First-principles data

crystal  space group  method  result  expt.
AlB2-type TiB2  P6/mmm  r2SCAN meta-GGA  ρ_calc 4.52 g/cm^3; cohesive energy 6.80 eV/atom; density of states at the Fermi energy 0.12 per eV per atom  density 4.5 g/cm³ (hexagonal, hP3), cohesive energy 445 kcal/mol (derived from the formation enthalpy)
Cr3O8  P-3  r2SCAN+U  ρ_calc 3.09 g/cm^3; formation energy ΔEcp relative to the most competing phases 78 meV atom⁻¹  -
HeCoF3  P-6  r2SCAN+U  ρ_calc 3.28 g/cm^3; formation energy ΔEcp relative to the most competing phases 37 meV atom⁻¹  -
TaNbCo₂B₄ (tantalum niobium cobalt boride)  Pmc2₁, no. 26  r2SCAN meta-GGA  ρ_calc 9.57 g/cm^3; cohesive energy 6.68 eV/atom; density of states at the Fermi energy 0.34 per eV per atom  -
Rb₃LiBe₄As₄ (rubidium lithium beryllium arsenide)  P2₁/m, no. 11  r2SCAN+rVV10  ρ_calc 3.31 g/cm^3; formation energy ΔEcp relative to the most competing phases 62 meV atom⁻¹; cohesive energy 3.16 eV/atom  -
TlCu2F7  Imma  r2SCAN+rVV10  ρ_calc 6.00 g/cm^3; formation energy ΔEcp relative to the most competing phases 68 meV atom⁻¹; cohesive energy 3.55 eV/atom  -
EuAu₅ intermetallic  P6/mmm, no. 191  DFT (PBE)  ρ_calc 14.60 g/cm^3; formation energy ΔEcp relative to the most competing phases -5 meV atom⁻¹; cohesive energy 3.31 eV/atom; density of states at the Fermi energy 0.50 per eV per atom  -
Ti₃O (titanium oxide)  P-31m, no. 162  r2SCAN meta-GGA  ρ_calc 4.90 g/cm^3; formation energy ΔEcp relative to the most competing phases 15 meV atom⁻¹; cohesive energy 5.73 eV/atom; density of states at the Fermi energy 0.65 per eV per atom  -
RbCo₂F₆ (rubidium cobalt fluoride)  P4/nmm, no. 129  r2SCAN+U  ρ_calc 4.11 g/cm^3; formation energy ΔEcp relative to the most competing phases 64 meV atom⁻¹  -
Cs2LuAuBr6  Fm-3m  r2SCAN+rVV10  ρ_calc 5.47 g/cm^3; formation energy ΔEcp relative to the most competing phases 105 meV atom⁻¹; cohesive energy 3.53 eV/atom  -
YPtSb (yttrium platinum antimonide)  P6₃mc, no. 186  r2SCAN meta-GGA  ρ_calc 10.00 g/cm^3; formation energy ΔEcp relative to the most competing phases 113 meV atom⁻¹; cohesive energy 5.36 eV/atom; density of states at the Fermi energy 0.09 per eV per atom  -
CrMoI6  Fdd2  DFT (PBE)  ρ_calc 4.96 g/cm^3; formation energy ΔEcp relative to the most competing phases 61 meV atom⁻¹; cohesive energy 2.59 eV/atom  -
MnTa₂O₆ (manganese tantalum oxide)  P-31m, no. 162  r2SCAN+U  ρ_calc 7.82 g/cm^3  MnTa2O6 (tantalite, Pbcn): density 8.1 g/cm³
LuCuMgTe3  R3m  r2SCAN meta-GGA  ρ_calc 6.51 g/cm^3; formation energy ΔEcp relative to the most competing phases 83 meV atom⁻¹; cohesive energy 3.73 eV/atom  -
BaWO₄ (barium tungsten oxide)  I-42m, no. 121  r2SCAN meta-GGA  ρ_calc 5.68 g/cm^3; formation energy ΔEcp relative to the most competing phases 80 meV atom⁻¹; cohesive energy 6.36 eV/atom  BaWO4 (tetragonal, I41/a): density 6.4 g/cm³
Na₂Mn₂P₃O₉N  P2₁3, no. 198  r2SCAN+rVV10  ρ_calc 3.26 g/cm^3; formation energy ΔEcp relative to the most competing phases -3 meV atom⁻¹; cohesive energy 5.20 eV/atom  -